Computed values

harmonic transition-state theory on r2SCAN+rVV10//rev-vdW-DF2 gives the reaction AlCpCl2* → AlCl2* + (Cp)* on Al-terminated Al3Ta(110) (remark: the same calculation in rev-vdW-DF2 missed its lab check on barriers; the saddle has no imaginary mode on a rigid slab) a log10(k_f/s⁻¹) at 200 °C of 6.0, a log10(k_f/s⁻¹) at 300 °C of 7.2, a log10(k_f/s⁻¹) at 400 °C of 8.0, a log10 of the reverse reaction rate per site in s⁻¹ at unit coverages and 300 °C of 10.9 and a log10 of the reactive uptake coefficient per gas-surface collision at T = 300 °C of 0.0. harmonic transition-state theory on r2SCAN+rVV10//rev-vdW-DF2 gives the ligand-loss step Co(cyclo[C(CHCH3)CHCHCHCH])(ad) → cyclo[C(CHCH3)CHCHCHCH](ad) + Co(ad) on the Al/Co-terminated (110) facet of CoAl (remark: the same calculation in rev-vdW-DF2 missed its lab check on barriers; the energy of spin polarization is rev-vdW-DF2's; the program warned about an electronic state; may be too high, as its change with spin is borrowed; the barrier may be far too high, as the path may not begin at the reactant's lowest pose; the slab's lower magnetic state isn't used) a log10(k_f/s⁻¹) at 200 °C of -0.1, a log10(k_f/s⁻¹) at 300 °C of 2.2, a log10(k_f/s⁻¹) at 400 °C of 3.8 and a log10 of the reverse reaction rate per site in s⁻¹ at unit coverages and 300 °C of 8.0. harmonic transition-state theory on r2SCAN+rVV10//rev-vdW-DF2 gives surface decomposition of W(OH)Cl4* to WOCl4* + H* on the Si termination of tetragonal-phase WSi2(112) (remark: the same calculation in rev-vdW-DF2 missed its lab check on barriers; the surface itself rearranges; only an estimate, as no saddle converged) a log10(k_f/s⁻¹) at 200 °C of 4.1, a log10(k_f/s⁻¹) at 300 °C of 5.6 and a log10(k_f/s⁻¹) at 400 °C of 6.7. harmonic transition-state theory on rev-vdW-DF2 gives CH3CH(CH3)NC(CH3)N(a) → CH3C(CH3)NC(CH3)N(a) + H(a) on the Cu(111) facet (remark: this method missed its lab check on barriers) a log10(k_f/s⁻¹) at 200 °C of 4.8, a log10(k_f/s⁻¹) at 300 °C of 6.3, a log10(k_f/s⁻¹) at 400 °C of 7.4 and a log10 of the reverse reaction rate per site in s⁻¹ at unit coverages and 300 °C of 7.6. harmonic transition-state theory on r2SCAN+rVV10//rev-vdW-DF2 gives the reaction Ta(NH2)Cp(CO)* → Ta(NH2)(Cp)* + CO* on N-terminated ε-TaN(10-11) (remark: the same calculation in rev-vdW-DF2 missed its lab check on barriers) a log10(k_f/s⁻¹) at 200 °C of -5.4, a log10(k_f/s⁻¹) at 300 °C of -2.1, a log10(k_f/s⁻¹) at 400 °C of 0.2 and a log10 of the reverse reaction rate per site in s⁻¹ at unit coverages and 300 °C of 4.6. harmonic transition-state theory on r2SCAN+rVV10//rev-vdW-DF2 predicts that the surface reaction CH2C(ads) + O(ads) → CHC(ads) + OH(ads) on Rh(111) (remark: the same calculation in rev-vdW-DF2 missed its lab check on barriers; the slab's lower magnetic state isn't used) has a log10 k_fwd (s⁻¹ per site, unit coverages) at 200 °C of -2.8, a log10 k_fwd (s⁻¹ per site, unit coverages) at 300 °C of 0.1, a log10 k_fwd (s⁻¹ per site, unit coverages) at 400 °C of 2.0 and a log10 of the reverse reaction rate per site in s⁻¹ at unit coverages and 300 °C of 3.7. harmonic transition-state theory on RPBE//rev-vdW-DF2 gives the surface reaction RuF5(ads) + Zn(ads) → RuF4(ads) + ZnF(ads) on Ru(0001) (remark: the saddle is only one stage's, and another may be higher; DFT didn't follow the whole path) a log10 k_fwd (s⁻¹ per site, unit coverages) at 200 °C of 12.6, a log10 k_fwd (s⁻¹ per site, unit coverages) at 300 °C of 12.6, a log10 k_fwd (s⁻¹ per site, unit coverages) at 400 °C of 12.7 and a log10 of the reverse reaction rate per site in s⁻¹ at unit coverages and 300 °C of 4.8. harmonic transition-state theory on r2SCAN+rVV10//rev-vdW-DF2 gives the reaction BF* + H* → HF* + B* on Mo(321) (remark: the same calculation in rev-vdW-DF2 missed its lab check on barriers; only an estimate, as no saddle converged) a log10 k_fwd (s⁻¹ per site, unit coverages) at 200 °C of -5.3, a log10 k_fwd (s⁻¹ per site, unit coverages) at 300 °C of -1.9, a log10 k_fwd (s⁻¹ per site, unit coverages) at 400 °C of 0.5 and a log10 of the reverse reaction rate per site in s⁻¹ at unit coverages and 300 °C of 13.1. harmonic transition-state theory on RPBE//rev-vdW-DF2 gives the reaction CNH* → NH* + C* on Si-terminated CoSi2(111) (remark: the surface itself rearranges) a log10(k_f/s⁻¹) at 200 °C of -9.5, a log10(k_f/s⁻¹) at 300 °C of -6.0, a log10(k_f/s⁻¹) at 400 °C of -3.5 and a log10 of the reverse reaction rate per site in s⁻¹ at unit coverages and 300 °C of 7.4. harmonic transition-state theory on rev-vdW-DF2 gives the surface reaction CH2(ads) + O(ads) → CH(ads) + OH(ads) on Ni(111) (remark: this method missed its lab check on barriers) a log10 k_fwd (s⁻¹ per site, unit coverages) at 200 °C of 1.6, a log10 k_fwd (s⁻¹ per site, unit coverages) at 300 °C of 3.7, a log10 k_fwd (s⁻¹ per site, unit coverages) at 400 °C of 5.1 and a log10 of the reverse reaction rate per site in s⁻¹ at unit coverages and 300 °C of 2.5. harmonic transition-state theory on optB88-vdW//rev-vdW-DF2 gives adsorbed Al(C2H5)3I + adsorbed Cu → adsorbed Al(C2H5)2I + adsorbed Cu(C2H5) on Al-terminated θ-CuAl2(001) (remark: the same calculation in rev-vdW-DF2 missed its lab check on barriers; the surface itself rearranges; the saddle is only one stage's, and another may be higher; DFT didn't follow the whole path; further bonds break past the saddle) a log10 k_fwd (s⁻¹ per site, unit coverages) at 200 °C of 4.3, a log10 k_fwd (s⁻¹ per site, unit coverages) at 300 °C of 5.7 and a log10 k_fwd (s⁻¹ per site, unit coverages) at 400 °C of 6.7. harmonic transition-state theory on rev-vdW-DF2 gives the surface step HCO(ads) → CH(ads) + O(ads) on CsCl-structured RuSi(110) with mixed Ru/Si termination (remark: this method missed its lab check on barriers) a log10(k_f/s⁻¹) at 200 °C of 2.2, a log10(k_f/s⁻¹) at 300 °C of 4.0, a log10(k_f/s⁻¹) at 400 °C of 5.3 and a log10 of the reverse reaction rate per site in s⁻¹ at unit coverages and 300 °C of 0.9.